tetragonal RhAl2Cu2 in P4/m (1 + 1 superlattice) was studied in DFT (PBEsol), where its formation energy equals -0.44 eV/atom.
monoclinic LaLuV2O8 in P2/c (2 + 2 superlattice) was studied in DFT (r2SCAN), where its mean electron effective mass equals 1.23 m_e.
orthorhombic MoAsP in Pmc21 (1 + 1 superlattice) was studied in DFT (LDA), where its computed band gap equals 0.00 eV.
tetragonal NbPt3 in I4/mmm was studied in DFT (r2SCAN), where its density equals 18.00 g/cm³, its mean distance to the nearest neighbour equals 2.785 Å, its lattice constant a equals 3.939 Å, its lattice constant c equals 8.063 Å and its mean distance from Pt to its 12 nearest neighbours equals 2.807 Å.
tetragonal VFeNiPt in P4/mmm (1 + 1 superlattice) was studied in rMS-RPBEl (remark: doubtful), where its computed band gap equals 0.00 eV.
Within MACE-MPA-0+D3(BJ) (machine-learned potential), SnGeSe4 in P2221 (4 + 4 superlattice) is found to have a volume of 27.9 Å³/atom.
rhombohedral Rh2PtTi4 in R-3m was studied in DFT (PBEsol), where its elastic Debye temperature equals 292.9 K.
Within SevenNet-l3i5 (machine-learned potential), tetragonal Mo2RhCo in P4/mmm is found to have a bulk modulus of 255 GPa.
Within DFT (r2SCAN), trigonal SrCaAg2P2 in P-3m1 is found to have a volume of 22.1 Å³/atom.
tetragonal MoWV8 in P4/n (2 + 2 superlattice) was studied in DFT (r2SCAN), where its density equals 8.272 g/cm³, its mean distance to the nearest neighbour equals 2.593 Å, its lattice constant a equals 6.749 Å, its lattice constant c equals 6.058 Å, its mean distance from W to its 8 nearest neighbours equals 2.617 Å and its mean distance from Mo to its 8 nearest neighbours equals 2.610 Å.
monoclinic Ca2Mg2TaNbN6 in C2 (1 + 1 superlattice) was studied in hybrid DFT (HSE06), where its formation energy equals -1.18 eV/atom.
Within HSEsol, a 2D sheet of TaSe2 (two layers, parallel, Se over Ta) is found to have a computed band gap of 0.00 eV.
orthorhombic Mg3ZnSe2Te2 in Pmm2 was studied in hybrid DFT (HSE06) (remark: doubtful), where its hole mass (harmonic mean over directions) equals 0.430 m_e.
Within DFT (r2SCAN), hexagonal Hf2Nb2C2SeS in P-6m2 (1 + 1 superlattice) is found to have a formation energy of -1.18 eV/atom.
Within mBJ, tetragonal Be8CoIrAl2 in P-4m2 (1 + 1 superlattice) (remark: doubtful) is found to have a mean electron effective mass of 0.22 m_e.
Within DFT (r2SCAN), SrPbH2O2ClBr in P3m1 (2 + 2 superlattice) is found to have an onset of strong absorption (10 per μm) of 4.354 eV, a reflectance at 589 nm of 10.92 %, a refractive index at 589 nm of 1.987, an extinction coefficient at 589 nm of 0.000, a refractive index at 193 nm of 2.009 and an extinction coefficient at 193 nm of 0.868.